| crystal | symmetry | case | theory | remark | result | experiment |
|---|---|---|---|---|---|---|
| HgGe₂SnSe₄ | Cmmm | - | r2SCAN meta-GGA | - | heat of formation -0.18 eV atom⁻¹ | - |
| CdZn₃Se₃Te | Imm2 | - | GAM | - | heat of formation -0.47 eV atom⁻¹ | - |
| Lu₄NO₃ | Pm-3m | - | GAM | - | heat of formation -1.86 eV atom⁻¹ | - |
| Ag₃Cu₃Ga₂ | Pmmm | - | DFT-LDA | - | density of states within about 0.2 eV of the Fermi energy 0.290 states/eV per atom | - |
| CoPt₅ | C2/m | at 16 gigapascals | LDA+SOC | - | density of states within about 0.2 eV of the Fermi energy 1.339 states/eV per atom; maximum atom-resolved spin moment 1.777 Bohr magnetons; largest absolute orbital contribution to an atom's magnetic moment 0.047 Bohr magnetons | - |
| PbGe₃Se₆ | Pm | +4.5% shear, axes [100] and [010] | rev-vdW-DF2 | doubtful: it relaxed to a cell whose proportions differ from the given one's by over 8% | density of states within about 0.2 eV of the Fermi energy 0.416 states/eV per atom; E_strain 2.583 meV atom⁻¹; shearing stress 0.837 GPa | - |
| cobaltous oxide (CoO) | F-43m | ↑↑↓↓ | r²SCAN+SOC | - | maximum atom-resolved spin moment 2.379 Bohr magnetons; largest absolute orbital contribution to an atom's magnetic moment 0.079 Bohr magnetons | CoO (rock salt, Fm-3m): ordered moment = 3.8 μB (for Co) |
| Rb2SiSb2 | Ibam | +1% biaxial strain in the (010) plane | r2SCAN meta-GGA | - | computed E_gap 0.85 eV | - |
| LaAg₂GeSb | P4/nmm | - | DFT-LDA | doubtful: it includes the strain energy of another functional's geometry | heat of formation -0.47 eV atom⁻¹ | - |
| C12Cl8N4S2 | C2/m | at 1 GPa | HSE06+D3 | - | a 9.860 angstrom; lattice constant b 6.610 angstrom; lattice parameter c 13.03 angstrom; density 2.144 g/cm3; nearest-neighbor distance averaged over all atoms 1.483 angstrom; smallest first-neighbour distance of nitrogen 1.296 angstrom | - |
| Ga5AlN2As4 | P3m1 | - | r2SCAN meta-GGA | - | volume 18.8 Å3/atom | - |
| VPtSe2Te2 | P-6m2 | - | DFT (PBEsol) | - | magnetization M 0.10 μB per atom | - |